GGA-PBE gives ordered Cd$_{0.5}$Hg$_{0.5}$Se [P$\bar{4}$m2] (remark: without LO-TO splitting) an ω$_{max}$(Γ) of 167 cm⁻¹.